Calculated properties

Formula & Space group & System & Method & Remark & Result \\
\hline
amorphous In-Ga-Zn-O (In:Ga:Zn = 2:1:3) & - & O vacancy with one H 3.0 Å away (charge 0; as H on metal; the missing O was bonded to 2 In and 2 Zn; the metals nearest to the vacant site are In at 1.8 Å, Zn at 2.1 Å, Zn at 2.1 Å, Zn at 2.5 Å and Zn at 3.4 Å) & r²SCAN & not checked against measurements; a learned potential made the glass; the structure isn't a minimum in HSE06; this form is never the stable one in HSE06 & second-moment width √M_2 of the full In, Ga and H ESR hyperfine envelope 311.4 mT; rms width of the whole ESR spectrum from In, Ga and H hyperfine coupling with the dominant nucleus omitted 11.2 mT; normalized participation ratio of the spin density (~160-atom cell) 0.058 \\
the reactant complex of the gas-phase ligand exchange SiH3Br + AlH3 → SiH4 + AlH2Br & - & singlet & ωB97X-D3(BJ) & - & Al-Br internuclear distance for the bond formed in going from reactants to products 2.65 Å; bond order (Mayer) of the Al–Br bond formed on going from reactants to products 0.34 \\
the reaction N2H4* → NH2NH* + H* on Ir(111) precovered with 7.8 Cl per nm² & - & 1.03 nm² cell & harmonic transition-state theory on optB88-vdW//rev-vdW-DF2 & the same calculation in rev-vdW-DF2 missed its lab check on clean surfaces' barriers; the barrier may be too high, as the path starts above the reactants' lowest state; the layer rearranges into a higher form than its reference, and a lower one may exist; the search may have missed a lower arrangement of the layer & lg(k_rev/s⁻¹) at 300 °C, site-normalised, unit coverages 6.2 \\
Si₄O₅N₂ layer on the (001) surface of silicon & - & O atom (bonded to 2 Si at 1.61 to 1.65 Å with an angle of 153°; 2.4 Å from the defect's centre; 0.3 Å into the amorphous Si4O5N2 from the interface) at interstitial H (charge -1; 1.0 Å into the Si from the interface) in a stack & PBEsol ΔSCF on HSE06 geometries & atoms' shifts narrowly missed their lab check; one small model of the interface; a bond of the stack has broken & O 1s binding energy shift relative to the average inside the defect-free amorphous Si₄O₅N₂ -1.17 eV; oxygen 1s chemical shift excluding final-state screening, referred to the average photoemission line inside the amorphous Si₄O₅N₂ film without the defect -0.39 eV; screening contribution to the O 1s binding-energy shift with respect to the average inside the a-Si₄O₅N₂ without the defect -0.78 eV \\
isolated Au adatom at the A-type step (square microfacet) of Re(0001) & - & - & RPBE & the same calculation in r2SCAN+rVV10 missed its lab check on barriers & hop barrier on the terrace at the top of the step 0.161 eV; ledge diffusion barrier, hopping at the foot of the step 0.430 eV; energy barrier for an adatom at the upper step edge to hop down to the lower terrace 0.089 eV; ES barrier for descent by hopping, E_saddle(step) − E_saddle(terrace) -0.195 eV \\
reaction of Sn(CH₃)₂Cl₂ with HCl to form Sn(CH₃)Cl₃ and CH₄ in the gas phase & - & - & PBE0-D3(BJ)//ωB97X-D3(BJ) & - & Δ_rH(298 K) -90.8 kJ/mol \\
W(110)-(2×1)-O (θ = 1/2, 3-fold hollow sites) & - & surface W atom (bonded to O and 10 W, and to In of the adsorbate; 1.2 Å below the adsorbate-free surface's top heavy atom; one of 2 alike) beside the adsorbed product of the step InMe3 → InMe2* + Me*, coverage 0.88 per nm² & r²SCAN ΔSCF on r²SCAN+rVV10 geometries & its lab check passed, but had no case like this; the product may have lower forms & BE(W 4f7/2) relative to the Fermi edge with single-line experimental calibration 31.44 eV; W 4f7/2 core-level shift with respect to the substrate line 0.04 eV; W 4f7/2 initial-state shift vs. the substrate line 0.19 eV; ΔBE_final(W 4f7/2) vs. substrate peak -0.15 eV \\
amorphous In-Ga oxide (In:Ga = 1:1) & - & O atom (bonded to 2 In and 2 Ga; 2.23 Å from the defect) at an O vacancy (charge +2; the missing O was bonded to 1 In and 2 Ga; nearest metals In at 2.2 Å, Ga at 2.4 Å, Ga at 2.8 Å, In at 2.9 Å and In at 3.4 Å) & HSE06 on r²SCAN geometries & such values missed their lab check; a learned potential made the glass; includes a lasting rearrangement of the glass & oxygen-17 quadrupolar coupling C_Q -2.71 MHz \\
fluorinated monoclinic HfO2(-111), with 18.3 F per nm² & - & top Hf atom (originally bonded to 6 F; already out on the surface, 6.3 Å from its lattice site) carrying 1 acnac (the surface has 1 F fewer; acnac = 4-iminopent-2-en-2-olate), in a rebuilt form of the surface, 1.31 nm² cell & r²SCAN+rVV10 & the surface has many rebuilt forms, and lower ones may exist; the surface is metastable, as it has a lower form & atoms-in-molecules (AIM) Bader charge of Hf 2.80 e; total Bader charge of the ligands -0.45 e; outward relaxation of the Hf atom -0.55 Å; smallest bond length linking the hafnium atom to the surface 2.12 Å; CN of Hf to the surface (remaining bonds, excluding ligands) 4 \\
gaseous Ti(C18H15As)2Cl4 (C18H15As has SMILES c1ccc([As](c2ccccc2)c2ccccc2)cc1) & - & from the crystal with space group P-1, 1 formula unit per primitive cell, an ordered model of a disordered crystal & r²SCAN on an unrelaxed geometry taken from a crystal & - & E[S = 1] − E[S = 0] 223 kJ/mol \\
amorphous In-Ga-Zn oxide (In:Ga:Zn = 10:1:1) & - & In atom (bonded to 5 O at 2.04 to 2.15 Å), defect-free, quenched sample 5 & r²SCAN with semicore states & such values missed their lab check, which had only other elements; a learned potential made the glass & quadrupole coupling constant C_Q of ¹¹⁵In 188 MHz \\
wurtzite aluminum nitride & P6₃mc, hexagonal & (Mg_Al + B_Al) complex, charge -1, C1 symmetry, atom: the defect's B, with 4 N as neighbours & PBEsol at r²SCAN's lattice & - & Einstein wavenumber ν̃_E in the stiffest direction with the remaining atoms held fixed 706 cm^-1 \\
a free-standing (011) film of 8 cation layers cut from polar orthorhombic (Pca21) ZrO2 & - & polar axis c, with 2 × (F⁻ added on the positive face and O replaced by F on the negative face) per 38 Å² cell & one-shot HSE06 on r²SCAN+rVV10 orbitals and geometries & not checked against measurements; includes the effect of the field from its faces' net charge; the bare film is only metastable; it may have no barrier to the lower form; only metastable & energy change relative to the clean slab per surface charge pair added, with HF uptake and H₂O release (negative if favourable) -2.283 eV \\
CH₃OH* decomposition to CH₂OH* and H* on the (101̄5) face of ruthenium carrying 1.8 acetylacetonate groups per square nanometer & - & 1.69 nm² cell, acac: acetylacetonate & harmonic transition-state theory on r²SCAN+rVV10//rev-vdW-DF2 & the same calculation in rev-vdW-DF2 missed its lab check on clean surfaces' barriers; any barrier to entering the layer is left out & log10(reaction probability per collision from the gas) at 300 °C, site blocking by the layer ignored 0.0 \\
B3 aluminum arsenide & - & (V_As + Te_As) complex, charge 0, atom: Al with 2 As at 2.48 to 2.49 Å, 1 Al at 2.72 Å and 1 Te at 3.10 Å, 2.0 Å from the defect & r²SCAN ΔSCF & such values missed their lab check, which had only other elements; one k-point can split like atoms by about 0.3 eV & Al 2p core-level binding energy shift from the defect-free crystal 0.04 eV; initial-state contribution to the Al 2p core-level shift relative to the perfect crystal 0.20 eV; final-state term of the Al 2p CLS (referenced to the defect-free bulk) -0.16 eV \\
extra Fe atom in organosilicate glass (SiCOH) whose bridges are one-quarter CH₂ & - & charge +1, mean over cells' lowest sites & r²SCAN & this method missed its lab check; the glass is a bond-switching model & distance between Fe and the closest atom 1.96 Å \\
SiH₃CH₃(ad) → SiH₂CH₃(ad) + H(ad) on Ni/Si-terminated NiSi(111) precovered with PF₃ at 2.6 × 10¹⁴ cm⁻² & - & 1.16 nm² cell & harmonic transition-state theory on RPBE//rev-vdW-DF2 & the reactant is unbound in this method, so this means little & log10(k_1/s⁻¹), forward step, T = 200 °C 5.2; log10(k_1/s⁻¹), forward step, T = 300 °C 6.3; log10(k_1/s⁻¹), forward step, T = 400 °C 7.1 \\
amorphous In-Ga-Zn oxide (In:Ga:Zn = 2:3:1) & - & Ga atom (bonded to 4 O; 3.49 Å from the defect) at an O vacancy (charge 0; the missing O was bonded to 1 In and 2 Ga; nearest metals Ga at 1.7 Å, Ga at 1.8 Å, In at 2.6 Å, In at 3.2 Å and Zn at 3.5 Å) & r²SCAN & not checked against measurements; a learned potential made the glass; with the core hole its sign may differ & initial-state Ga 1s binding energy relative to the average for gallium in the defect-free film 0.18 eV; initial-state ΔBE(Ga 1s) vs. the same atom without the defect -0.11 eV \\
amorphous gallium-zinc oxide (1:2 Ga:Zn) & - & Ga atom (bonded to 3 O and 1 H; to 4 O without the defect; 1.74 Å from the defect) at an O vacancy holding one H (charge +1; as H on metal; the missing O was bonded to 3 Ga; nearest metals Ga at 1.8 Å, Ga at 1.9 Å, Ga at 2.5 Å, Zn at 3.4 Å and Zn at 3.6 Å) & HSE06 on r²SCAN geometries & such values missed their lab check; a learned potential made the glass; includes a lasting rearrangement of the glass & quadrupole interaction constant C_Q of the ⁷¹Ga nucleus 33.0 MHz \\
monoclinic HfO2 & P21/c & Al on Hf's site next to Ta on Hf's site, charge +1, spin 1/2, about C1 symmetry, nucleus: Al with 6 O at 1.84 to 2.10 Å, part of the defect, 2.08 Å from the atom with the most spin & HSE & a lower, rearranged state exists; the sign means little, as η is near 1 & ²⁷Al quadrupolar coupling constant -6.17 MHz; EFG asymmetry parameter η 0.93 \\
a single C adatom on Os(0001) & - & - & r²SCAN+rVV10 & - & closest Os separation at the diffusion saddle point (lowest-barrier hop) 1.88 Å; height above the topmost atom of the clean surface at the saddle point of the lowest-barrier hop 1.21 Å; QTAIM (Bader) charge at the saddle point of the lowest-barrier hop -0.70 e; abs(μ_spin) on the adatom (Hirshfeld, easiest-hop saddle) 0.00 μ_B \\
Cu3Al & Pmmn & free-standing 1.34 nm thick (001) film, with the a axis shorter than b, 12 atomic layers, both faces Al/Cu-terminated and cut 0.77 Å above the next Cu layer & r²SCAN & - & DOS at E_F 0.265 states/(eV atom) \\
germanium (111) surface, fully hydrogen-terminated with one H per top Ge atom, after adsorbing 4.8 H per nm² & - & removal of one surface atom as GeH2(g), 1.25 nm² cell & HSE06//r²SCAN+rVV10 & not checked against measurements; a rebuilt layer, which a real surface needn't reach; an upper bound & energy required for removal at the least strongly held site found, any ligands being taken from the surface 2.09 eV \\
wurtzite ZnO(101̄0) face after fluorination to 11.9 F atoms per nm² & - & C atom (bonded to 3 H and C) of intact adsorbed EtOH, coverage 0.75 per nm² & PBEsol ΔSCF on r²SCAN+rVV10 geometries & not checked against measurements; the surface is metastable, as it has a lower form & C 1s chemical shift relative to C bonded to 3 H and C in gas-phase EtOH -0.03 eV \\